Computed values

With rev-vdW-DF2, we obtain for the (110) facet of CsCl-type RuSi, Ru/Si-terminated, with adsorbed SiH₃ (slab cell with a surface area of 0.97 nm²) a Φ(θ = 4.1 nm⁻²) of 4.99 eV, a Bader net charge per adsorbed species (mean) at 4.1/nm² of 0.10 e, a Φ(θ = 5.1 nm⁻²) of 5.02 eV, a Bader net charge per adsorbed species (mean) at 5.1/nm² of 0.12 e, a Φ(θ = 6.2 nm⁻²) of 5.03 eV and a Bader net charge per adsorbed species (mean) at 6.2/nm² of 0.14 e.

With r2SCAN+rVV10, we obtain for single W atom on suspended graphene with a hexavacancy (one C6 ring missing) whose 6 rim atoms are each saturated with one F (adatom at its adsorption site, supercell with 72 sheet atoms) a Φ (atom side) of 4.15 eV.